Calculated properties

* 2-atom Zn cluster on the bare GaN(10-10) surface, lowest form found, unreacted with the surface: r2SCAN+rVV10 (remark: this method missed its lab check) per-atom dissociation energy of the supported cluster into isolated adatoms -0.02 eV, energy to remove one atom from the cluster as an isolated adatom -0.05 eV, formation energy per atom relative to the bulk metal 0.51 eV, Eb = (E_slab + n E_atom − E_cluster/slab)/n 1.18 eV
* In-Ga-Zn oxide (amorphous, 1:3:6 metal atomic ratio), O atom (bonded to 1 In, 1 Ga and 1 Zn; 2.56 Å from the defect) at interstitial H (charge -1; as a hydroxyl; nearest metals Zn at 2.5 Å, Zn at 2.6 Å, In at 2.7 Å, In at 2.8 Å and In at 3.1 Å): DFT (r2SCAN) (remark: not checked against measurements; a learned potential made the glass; metals trap two of the electrons, and in HSE06 such forms are almost never as stable as charge +1; without the cell's charged background, about 0.2 eV higher per unit of positive charge; with the core hole its sign may differ) O 1s binding energy shift in the initial-state approximation, relative to the O mean in the pristine film -0.20 eV, initial-state O 1s core-level shift (CLS) from the same atom's binding energy in the pristine structure -0.45 eV
* monoclinic ZrO2 (P21/c), F on O's site next to F on O's site, charge +1, spin 1/2, on the O site with 3 Zr at a mean 2.09 Å and the O site with 3 Zr at a mean 2.09 Å, about C1 symmetry, nucleus: Zr with 7 O at 2.05 to 2.25 Å, 3.34 Å from the atom with the most spin: hybrid DFT (HSE06) (remark: not checked against measurements) e²qQ/h (⁹¹Zr) -28.9 MHz, EFG asymmetry (Vxx − Vyy)/Vzz 0.62
* hydroxylated m-HfO2(-111) slab with 2.3 singly coordinated and 2.3 bridge-bonded OH groups per nm² of surface, Sn atom (in C4H13N2OSn; bonded to 2 N and O, and to 2 O of the surface) of the adsorbed product of the step O-Sn(NMe2)3* + H2O → O-Sn(NMe2)2(OH)* + HNMe2 (earlier: Sn(NMe2)4 binds at O-H and loses NMe2 as HNMe2), coverage 0.76 per nm²: HSE06 ΔSCF on r2SCAN+rVV10 geometries (remark: its lab check passed, but had no case like this; its calibration, in a metal, may not carry over; the product may have lower forms) Sn 3d5/2 binding energy (referenced to the vacuum level of the adsorbate-free surface, calibrated to one measured line) 491.79 eV
* Rh2Si (Pnma), Co2Si-type structure, axes b < a < c, in shear on (101) along [010], other stresses relaxed: DFT (PBEsol) (remark: not checked against measurements) shear strain (engineering) at peak stress 14 %
* amorphous SiO2 surface with 1.4 free OH/nm², etch step (*O)3SiF + HF(g) + H2O(g) → (*O)2SiF2 + *OH + H2O(g) (HF breaking the Si-O back bond, with H2O as the proton's relay), at the Si that starts bonded to F at 1.58, O at 1.63, O at 1.63 and O at 1.65 Å, whose 1.65 Å bond breaks, 1.45 nm² cell: HSE06-D3(BJ)//r2SCAN+rVV10 with a ωB97M-V cluster correction (remark: not checked against measurements; one patch of a glass that a learned potential made; one site of one small amorphous model; the surface is metastable, as it has a lower form) ΔE_ads of the co-adsorbed reactant pair (negative if favorable) -0.99 eV
* an O vacancy holding one H in amorphous In-Y oxide (In:Y = 5:1): HSE06 (relaxed in HSE06) (remark: a learned potential made the glass; not checked against measurements; the RPA puts such levels lower in energy; some of its traps are shallow in r2SCAN, and may ionise in a larger cell) standard deviation over sites of the Fermi level at which charge states +1 and -1 have equal formation energy 0.25 eV, SD of the (+1/-1) CTL over sites, with any downhill hop taken in both charge states 0.24 eV
* Sc-terminated ScSi(010) with one Sc atom in the surface plane replaced by H, axes c < a < b, H sits at the side of the vacancy, whose formation is included: rev-vdW-DF2 (remark: this method missed its lab check on pure metals) substitution energy of H for Sc, H from gaseous ½ H2, Sc returned to solid Sc 1.97 eV, segregation energy ΔE_seg referenced to a like site 4.8 Å beneath the surface (negative values favour this site) -1.12 eV
* InAl3P4 (P-43m), W on In's site, an ordered alloy: hybrid DFT (HSE06) zero-phonon line for hole capture in charge state 0 1.55 eV, lattice relaxation energy for hole capture by the 0 charge state 0.12 eV, Eem (radiative h⁺ capture, initial charge 0) 1.43 eV, emission bandwidth at 300 K for hole capture by a center of charge 0 0.19 eV
* *CH3OH → *CH2OH + *H on Mo(110) predosed with oxygen to 10.7 atoms nm⁻², 1.12 nm² cell: RPBE//rev-vdW-DF2 (remark: the layer has a lower arrangement that the search missed; any barrier to entering the layer is left out) Ea,app (from the gas-phase reactant) 1.12 eV
* InGaZnO4 in the amorphous phase, In atom (bonded to 4 O and 1 H; to 4 O without the defect; 1.81 Å from the defect) at an O vacancy with one H 3.5 Å away (charge -1; as H on metal; the missing O was bonded to 3 In and 1 Ga; the metals nearest to the vacant site are In at 1.6 Å, In at 1.8 Å, In at 2.2 Å, Zn at 3.5 Å and Ga at 3.6 Å): LAK on r2SCAN geometries (remark: such values missed their lab check, which had only other elements; a learned potential made the glass; metals trap two of the electrons, and in HSE06 such forms are almost never as stable as charge +1) ¹¹⁵In NQCC (C_Q) -188 MHz
* amorphous In-Ga-Zn oxide (In:Ga:Zn = 5:1:3), O atom (bonded to 1 In, 1 Ga and 2 Zn; 3.21 Å from the defect) at an O vacancy holding one H (charge -1; as H on metal; the missing O was bonded to 2 In and 2 Zn; nearest metals In at 1.7 Å, In at 2.0 Å, Zn at 2.3 Å, Zn at 2.9 Å and Ga at 3.6 Å): DFT (r2SCAN) (remark: not checked against measurements; a learned potential made the glass; it may ionize in a larger cell; metals trap two of the electrons, and in HSE06 such forms are almost never as stable as charge +1; without the cell's charged background, about 0.2 eV higher per unit of positive charge; with the core hole its sign may differ) O 1s binding energy shift in the initial-state approximation, relative to the O mean in the pristine film 0.05 eV, initial-state O 1s core-level shift (CLS) from the same atom's binding energy in the pristine structure 0.27 eV
* hydroxylated h-La2O3(0001) with 10.0 OH nm⁻², Cl atom (in AlCl; bonded to Al) of the adsorbed product of the step O-H* + O-AlMeCl* → (O)2AlCl* + CH4 (earlier: AlMe2Cl monomer binds at O-H and loses Me as CH4), coverage 0.83 per nm²: PBEsol ΔSCF on r2SCAN+rVV10 geometries (remark: its lab check passed, but had no case like this; one of several forms of this termination; the surface is metastable, as it has a lower form; the product may have lower forms; a little less sure, as it converged slowly) Cl 2p3/2 binding energy (referenced to the vacuum level of the adsorbate-free surface, calibrated to one measured line) 202.58 eV
* RhSi (Pnma), W impurity, rich limits set by the pure elements or spontaneous vacancies, ignoring other compounds: DFT (r2SCAN) (remark: not checked against measurements) equilibrium activation energy for diffusion by the interstitial mechanism, relative to its most stable site (Rh-rich limit) 3.72 eV, equilibrium activation energy for diffusion by the interstitial mechanism, relative to its most stable site (Si-rich limit) 4.83 eV
* beta-Si3N4 (P63/m), germanium–phosphorus complex (GeSi–PSi), charge 0, spin 1/2, about C1 symmetry, nucleus: P with 4 N at 1.57 to 1.67 Å, part of the defect, 3.07 Å from the atom with the most spin: hybrid DFT (HSE06) (remark: this charge is never the stable one; the isotropic part lacks core polarization) ³¹P Fermi contact hyperfine constant 160 MHz, b(³¹P) (A∥ = a + 2b) 18.1 MHz
* vapor-phase abstraction reaction of AlH(CH3)2 with fluorine atoms producing Al(CH3)2 and HF: PBE0-D3(BJ) on a saddle from the learned potential OrbMol-v2 (remark: not checked against measurements; DFT didn't confirm this saddle) TS electronic energy relative to isolated reactants (doublet surface) -236.7 kJ mol⁻¹